We ran DD-RSH-CAM with spin-orbit coupling on LiAgInAlO₄ in P2₁/m, no. 11 and found that its calculated band gap is 4.1 eV.
We ran r2SCAN on orthorhombic LaTiO3 in Pnma and found that its largest atomic moment is 0.55 μB, its magnetisation is 0.00 T and its lead of parallel spins over the best other order is -14 meV per magnetic atom. In the lab, LaTiO3 (Pnma) shows an ordered moment of 0.45 μB (for Ti, 10 K, G-type antiferromagnet, powder neutron diffraction). In the lab, LaTiO3 (phase not stated) shows a saturation moment per atom of 0.0014 μB (4.2 K, weak ferromagnet).
When Ag₂(AsF₆)F in Fd3̄m, no. 227 is calculated with r²SCAN+rVV10, the net moment is 0.0 μB/atom.
When SbTe₂ in P3̄m1, no. 164 is calculated with r²SCAN+rVV10, the net moment is 0.0 μB/atom.